First-principles data

DD-r2SCAN gives Sr_Hf-Nb_Hf in baddeleyite-type HfO2 (in its lowest form at each charge) (remark: the pair may not be bound; not checked against measurements) a defect relaxation volume in charge state -3 at E_F = E_VBM of 19.4 Å3 and a relaxation volume ΔV_rel of the -3 charge state, Fermi energy at the conduction band edge of 15.7 Å3.
HSE06 gives P_Si-Ga_Si in 4H-SiC (space group P63mc) (in its lowest form at each charge) (remark: not checked against measurements) a relaxation volume in charge state 0 of 1.6 Å3, a formation energy sensitivity to equibiaxial tensile strain in the (001) plane for the defect with charge 0, ∂E_form/∂ε of -41 meV/%, a strain derivative of the defect formation energy for uniaxial stress along [100] (tensile strain positive), charge state 0, minimum over defect orientations of -18 meV/% and a strain derivative of the defect formation energy for uniaxial stress along [100] (tensile strain positive), charge state 0, maximum over defect orientations of -15 meV/%.